Simulation summary

Q: What does HISS give for H interstitial near the nitrided SiO₂/4H-SiC interface on the polar (0001) and (000-1) faces (2.1 Å into the 4H-SiC from interface 2, the C face, (000-1), of 4H-SiC against nitrided SiO2, bonded to 1 C at charge +1, bonded to 1 C at charge -1) (remark: one site in one model; shallow levels aren't counted)?
A: The stable charge with the Fermi level at the VBM of 4H-SiC is 1 e and the stable charge with the Fermi level at the CBM of 4H-SiC is -1 e.